| Crystal | Space group | System | Theory | Remark | Result |
|---|---|---|---|---|---|
| anatase TiO2 co-doped with 1 Gd substituting for Ti and 1 interstitial H per 16 formula units | - | fully optimized lattice, most stable atomic arrangement found | HSE06 on r2SCAN+rVV10 geometries | the same calculation in r2SCAN+rVV10 missed its lab check; the rutile cell can't hold a distortion that may lower it; the frozen 4f shell biases this method; these methods wrongly put other TiO2 phases below rutile | energy relative to rutile -84.2 meV per formula unit |
| baddeleyite-type HfO2 | - | Lu-for-Hf substitution complexed with a Ti-for-Hf substitution, ground-state configuration in each charge state | HSEsol | not checked against measurements | (+1/0) donor level above the valence band 0.28 eV; pressure coefficient of ε(+1/0) − E_V 5 meV/GPa; linear pressure coefficient of E_CBM − ε(+1/0) 6 meV/GPa |
| beta-Si3N4 (10-10) (clean surface) | - | surface N atom (bonded to 3 Si; 2.0 Å below the adsorbate-free surface's top heavy atom; one of 2 alike) beside intact adsorbed BCl3, 0.76 nm⁻² coverage | r2SCAN ΔSCF on r2SCAN+rVV10 geometries | its lab check passed, but had no case like this; at best metastable, as a reacted form is lower; a bond of the surface opens | N 1s BE (vs. E_vac of the adsorbate-free surface, one-point calibration to experiment) 403.23 eV; ΔE_B(N 1s) relative to the substrate line -0.28 eV; N 1s initial-state shift vs. the substrate line -0.08 eV; screening component of the substrate-referenced nitrogen 1s binding-energy shift -0.20 eV |
| zinc-blende InP | - | S-for-P substitution complexed with H at an interstitial site, ground-state configuration in each charge state | DFT-HSE06 | the pair may not be bound | change in defect formation energy at -1.5% volumetric strain under hydrostatic deformation, charge state +2, Fermi level at the VBM 120 meV; change in defect formation energy at +1.5% volumetric strain under hydrostatic deformation, charge state +2, Fermi level at the VBM -118 meV; formation energy relative to the unstrained crystal at +2% biaxial strain in the (001) plane, most stable orientation, defect charge +2, Fermi energy at the valence band edge 86 meV; E_form(ε = -1%) − E_form(ε = 0), uniaxial σ ∥ [110], q = +2, E_F = E_V, lowest-energy orientation 127 meV; E_form(ε = +1%) − E_form(ε = 0), uniaxial σ ∥ [110], q = +2, E_F = E_V, lowest-energy orientation 13 meV |
| wurtzite GaN | P63mc | Fe on Ga's site next to a vacancy of N, in its lowest form at each charge | DD-r2SCAN | not checked against measurements | relaxation volume of the defect with charge 0 -2.0 Å3; strain derivative of the formation energy in charge state 0 under tensile biaxial strain in the (001) plane 12 meV/%; slope of defect formation energy vs. axial tensile strain, uniaxial stress in the [100] direction, q = 0 4 meV/% |
| splitting of Rh acetylacetonate, Rh(acac)*, into Rh* and acac* on Rh(100) | - | acac: acetylacetonate | optB88-vdW//rev-vdW-DF2 | this method puts whole depositions too far uphill | reaction energy E_rxn, non-interacting separate adsorbates 0.07 eV |
| Si(110) with adsorbed H covering the rest of the surface | - | band of the Ge-Cl stretch of Cl bonded to Ge (one mode per cell) at the reacting site before the step Cl* + H* → HCl(g) (at two top atoms that face each other across a trough (Ge-Cl and Ge-H)), cell area 1.3 nm² | DFT-PBEsol | - | harmonic wavenumber 360 cm-1 |
| clean monoclinic ZrO2(001) surface | - | etch step HF(g) → F (on 1 Zr) + H (on 1 O), with the surface's Zr-O formed, and Zr-O parted (HF splitting its H-F bond, starting over Zr and O), 1.07 nm² surface cell | r2SCAN+rVV10 | not checked against measurements; the surface is metastable, as it has a lower form | reaction energy from separated reactants to product -2.99 eV |
| O vacancy with added H and OH near the interface of GeO2 on Ge(001) | - | 0.4 Å from interface 1 on the amorphous GeO2 side | TASK | one site in one model; shallow levels aren't counted; a lower structure may be missing | single stable charge state over the full range of E_F in the Ge gap 0.00 e |
| As2Se3 in non-crystalline form | - | one H2O molecule, site of lowest insertion energy in one supercell, nearest atom of the unperturbed glass 3.11 Å from its center, tightest contact H–Se 2.57 Å, thermal motion neglected | r2SCAN+rVV10 | a learned potential made the glass | guest harm. vib. freq. (7th highest, glass fixed) 160 cm-1; guest harm. vib. freq. (8th highest, glass fixed) 120 cm-1; guest harm. vib. freq. (9th highest, glass fixed) 60 cm-1 |
| amorphous In-Ga oxide (In:Ga = 3:1) | - | In atom (bonded to 5 O; 3.69 Å from the defect) at an O vacancy (charge 0; the missing O was bonded to 4 In; nearest metals In at 1.5 Å, In at 2.2 Å, In at 2.2 Å, In at 2.5 Å and In at 3.7 Å) | DFT-r2SCAN | such values missed their lab check, which had only other elements; a learned potential made the glass; the sign means little, as η is near 1 | indium-115 quadrupolar coupling C_Q 274 MHz; asymmetry parameter η of the electric field gradient tensor 0.96 |
| Zr on Se's site in free-standing monolayer 2H-WSe2 | - | - | DFT-HSE06 | a charge is only barely stable; such values missed their lab check | (+1/0) donor level above the valence band 0.13 eV; (+1/0) donor level below the conduction band 1.95 eV; (+1/0) transition level referenced to vacuum -5.34 eV |
| interstitial hydrogen near the interface of a HfO2/SiO2 stack on Si0.75Ge0.25(001) strained to the Si lattice | - | 0.6 Å into the Si0.75Ge0.25 from interface 1, the upper (001) face of Si0.75Ge0.25 against SiO2, bonded to 2 Si at charge +1, bonded to 1 Si at charge -1 | DFT-HSE06 | one site in one model; its rebonding leaves an atom further out short of a bond; this method missed its lab check | effective U for charge state 0 -0.47 eV |
| alpha-Al2O3 | R-3c | C on Al's site next to La on Al's site, charge -1, C1 symmetry, local vibrational mode: the highest of 2 | DFT-r2SCAN | its lab check passed, but had no case like this | change in harmonic wavenumber when the defect's carbon-12 atom is replaced by carbon-13 -24.1 cm-1 |
| Ru(0001) with 4.0 I per nm² on its terrace | - | etch step *RuI + *I → RuI2(g) (the Ru is an adatom, and takes I from the terrace), 1.01 nm² cell | r2SCAN+rVV10 | the open-shell product is less sure | ΔZPE for the step to the separated products -0.03 eV |
| w-AlN | - | Li-for-Al substitution complexed with a Sc-for-Al substitution, -1 charge state, S = 1/2, symmetry close to Cs | DFT-HSE06 | - | spin population summed over all Al atoms 0.00 electrons; spin population summed over all Li atoms 0.02 electrons; spin population summed over all N atoms 0.98 electrons; spin population summed over all Sc atoms 0.00 electrons |
| amorphous oxide of In and Zn in the atomic ratio 1:5 | - | Zn atom (bonded to 3 O and 1 H; to 4 O without the defect; 1.72 Å from the defect) at an O vacancy holding two H (charge +2; as one H on metal and a hydroxyl; the missing O was bonded to 4 Zn; nearest metals Zn at 1.7 Å, Zn at 2.0 Å, Zn at 2.2 Å, Zn at 2.6 Å and In at 3.1 Å) | HSE06 on r2SCAN geometries | such values missed their lab check; a learned potential made the glass; includes a lasting rearrangement of the glass | ⁶⁷Zn NQCC (C_Q) 18.4 MHz |
| ZrCl4 on the α-quartz SiO2(10-10) surface with a vicinal silanol density of 7.6 per nm² | - | molecularly adsorbed at 0.76 per nm² | HSE06-D3//r2SCAN+rVV10 | the same calculation in r2SCAN+rVV10 missed its lab check | binding energy to the surface (negative if bound) -1.08 eV |
| β-Ga2O3 | - | Hf-for-Ga substitution complexed with an O vacancy, Ga site with 6 O neighbours at a mean 2.00 Å and O site with 3 Ga neighbours at a mean 1.87 Å, magnetic moment 1 μ_B at q = +2 and 0 μ_B at q = +1, metastable configuration at q = +2 | DFT-r2SCAN | one charge is never the lowest (negative U); the pair isn't bound at some charges; the host also self-traps holes; from an extrapolated curve; such barriers missed their lab check, and real ones can be far lower | classical hole-capture energy barrier from the crossing of the configuration-coordinate curves, initial charge +1 0.05 eV; Marcus barrier for hole capture in charge state +1 0.06 eV |
| bare Co(0001) | - | ordered monolayer of the carboxylic acid C7HF5O2 (R-COOH → RCOO* + ½ H2, R = pentafluorophenyl), 3.17 molecules per nm², 2 per cell | rev-vdW-DF2 | - | ⟨N_bonds⟩ (molecule–surface) 2 per molecule; avg. bond length, adsorbate O to substrate Co 1.96 Å |
| anion-site As-doped (8.33%) layered hexagonal Al0.75Sc0.25N, constrained flat | - | zero external stress, random alloy modelled by one Al36Sc12N44As4 SQS | HSE06 on r2SCAN+rVV10 geometries | not checked against measurements | ΔE relative to wurtzite 233.9 meV per formula unit |
| HfSi2 | Cmcm | free-standing 0.58 nm diameter [001] nanowire, 6 atoms per repeat, as Hf2Si4, 300 K, current along the wire | PBEsol + non-self-consistent spin-orbit coupling on rescaled r2SCAN geometries | not checked against measurements | ballistic conductance at E − E_F = -0.2 eV 3.65 G₀; ballistic conductance at E − E_F = -0.1 eV 4.36 G₀; ballistic conductance at E − E_F = +0.1 eV 3.92 G₀; ballistic conductance at E − E_F = +0.2 eV 5.21 G₀ |
| In-Ga-Zn oxide (amorphous, 1:1:2 metal atomic ratio) | - | O atom (bonded to 1 In and 2 Ga; to 1 In, 1 Ga and 1 Zn without the defect; 3.06 Å from the defect) at interstitial H (charge -1; as a hydroxyl; nearest metals Zn at 2.4 Å, Zn at 2.4 Å, Zn at 2.5 Å, Zn at 2.8 Å and In at 2.9 Å) | HSE06 on r2SCAN geometries | such values missed their lab check; a learned potential made the glass; it may ionize in a larger cell; metals trap two of the electrons, and in HSE06 such forms are almost never as stable as charge +1; includes a lasting rearrangement of the glass | C_Q(¹⁷O) 4.85 MHz |
| silyl-transfer reaction SiBr4 + SiH2Cl2 → SiHCl2SiBr3 + HBr in the gas phase | - | - | PBE0-D3(BJ)//ωB97X-D3(BJ) | not checked against measurements | activation enthalpy ΔH‡ at 298 K for the singlet pathway from isolated reactants 231.7 kJ mol⁻¹ |
| ScF3(100) slab at its fivefold-coordinated site | - | ligand transfer F* + Ga(CH3)3 → CH3* + GaF(CH3)2, which hands CH3 to a top Sc atom (originally bonded to 5 F), 1.62 nm² surface cell | HSE06-D3(BJ)//r2SCAN+rVV10 | not checked against measurements | E_ads before reaction (negative = bound) -1.28 eV; energy of reaction between the separated reactants and the separated products 1.53 eV; reaction energy before product desorption, relative to the separated reactants -0.25 eV; E_des of the gaseous product 1.78 eV |
| In-Ga-Zn oxide (amorphous, 1:1:4 metal atomic ratio) | - | O atom (bonded to 3 In and 1 Zn at 2.05 to 2.27 Å), no defects, quench #6 | DFT-r2SCAN | such values missed their lab check; a learned potential made the glass | C_Q(¹⁷O) 1.93 MHz; asymmetry parameter η of the electric field gradient tensor 0.84 |
| α-quartz GeO2 | P3121, #152 | Hf-for-Ge substitution complexed with an O vacancy, charge +1, spin 1/2, about C1 symmetry, nucleus: Ge with 4 O at 1.73 to 1.75 Å, 3.19 Å from the atom with the most spin | PBEsol on HSE06 geometries | this charge is never the stable one; the isotropic part lacks core polarization | a_iso(⁷³Ge) -30.7 MHz; anisotropic ⁷³Ge hyperfine coupling constant b (A∥ = a + 2b) -1.12 MHz |
| clean (110) facet of NiAl | - | ordered monolayer of the carboxylic acid C12H24O3 (R-COOH → RCOO* + ½ H2, R = 11-hydroxyundecyl), grafting density 3.46 molecules/nm², 2 per simulation cell | rev-vdW-DF2 | this kind of calculation missed its lab check; such tilts were far too large | average tail tilt angle from the surface normal 51.5 ° |
| polar orthorhombic Hf0.5Zr0.5O2(111) thin film (space group Pca2_1) with platinum (111) top and bottom electrodes shorted together | - | 6 cation planes thick, ordered alloy, fcc Pt strained to fit the film, abrupt single-domain model, polarization counted from cubic fluorite, with Y in place of all the outermost cations and 1/2 O removed for each outermost cation at its top interface | r2SCAN+rVV10 | not checked against measurements; an electrode reconstructed | difference in average electron barrier height of the two interfaces (polarization up minus down) -0.36 eV; up-polarity energy with respect to down polarity -0.05 J/m²; top-electrode voltage at which both polarization states are equally stable (to first order) 0.09 V |
| (100) surface of β-ZrF4 | - | ligand transfer F* + AlCl(CH3)2 → CH3* + AlFCl(CH3), which hands CH3 to a top Zr atom (originally bonded to 6 F; already with 1 CH3 in place of as many F), 1.54 nm² surface cell | r2SCAN+rVV10 | - | carbon-zirconium distance in the transition-state geometry, for the bond that forms 2.36 Å; aluminum-fluorine distance in the transition-state geometry, for the bond that forms 1.77 Å; aluminum-carbon distance in the transition-state geometry, for the bond that breaks 2.38 Å; fluorine-zirconium distance in the transition-state geometry, for the bond that breaks 2.26 Å; lower bound on ν‡, the imaginary frequency at the saddle point 135 cm-1 |
| amorphous In-Zn oxide (In:Zn = 1:3) | - | In atom (bonded to 4 O and 1 H; to 5 O without the defect; 1.87 Å from the defect) at interstitial H (charge -1; as H on metal; nearest metals Zn at 1.6 Å, In at 1.9 Å, Zn at 2.7 Å, Zn at 3.0 Å and Zn at 3.1 Å) | DFT-r2SCAN | not checked against measurements; a learned potential made the glass; usually not the lowest form at this charge; without the cell's charged background, about 0.2 eV higher per unit of positive charge; with the core hole its sign may differ | In 1s binding energy shift without final-state effects, relative to the In average in the defect-free film -0.04 eV; initial-state In 1s core-level shift (CLS) from the same atom's binding energy in the pristine structure -0.04 eV |
| HN(CH3)2* on Al-terminated Ni2Al3(10-11) | - | - | r2SCAN+rVV10//rev-vdW-DF2 | the same calculation in rev-vdW-DF2 missed its lab check on binding energies | harmonic ΔG_ads at 200 °C, 10 Pa -0.13 eV; harmonic ΔG_ads at 300 °C, 10 Pa 0.12 eV; harmonic ΔG_ads at 400 °C, 10 Pa 0.37 eV |